DFT results

With r2SCAN+rVV10, we obtain for ordered Sn₀.₅Ge₀.₅Se₂ (P4̄2c) a band gap pressure coefficient of -93.0 meV/GPa, a calculated slope of E_g versus the natural logarithm of volume of 2.31 eV, a calculated volume deformation potential of the minimum direct band gap of 2.31 eV and a bulk modulus (K) of 24.9 GPa.
With r2SCAN, we obtain for La₂Ni₄GaSn₃ (P4̄m2) a width of the hyperbolic region of 0.00 eV and a mean imaginary dielectric constant ε₂ due to interband transitions at wavelengths of 800 to 2500 nm of 26.
With r2SCAN, we obtain for HfAg₂Zn₃ (P4/mmm) a density of states at the Fermi energy of 0.37 per eV per atom.
Calculations on Cs₃PuCl₇ (Cm) with r2SCAN+rVV10 yield a site-projected magnetic moment of Pu of 3.85 Bohr magnetons.
With r2SCAN shifted to the HSE06 gap, we obtain for Cs₃Mg₂H₇ (I4/mmm) an ordinary-ray index of refraction at a wavelength of 589 nm of 1.92 and a RI at 589 nm (along c) of 1.91.
With r2SCAN, we obtain for La₃Nb₂P₂N₄ (I4/mmm) a 450 nm reflectance of 38 %, a 550 nm reflectance of 41 %, a 633 nm reflectance of 40 % and a 650 nm reflectance of 39 %.
With r2SCAN+U, we obtain for CsVF₅ (C2/c) a volume per atom of 18.8 Å³ per atom.
With r2SCAN+rVV10, we obtain for LaSn₂Bi₃ (Pmc2₁) a lanthanum 5d occupation number per atom of 2.2, a band center ε_5d − E_F of occupied La states of -2.30 eV, a lanthanum 4f occupation number per atom of 0.2, a band center ε_4f − E_F of occupied La states of -1.30 eV, a tin 5s occupation number per atom of 1.6 and a band center ε_5s − E_F of occupied Sn states of -6.99 eV.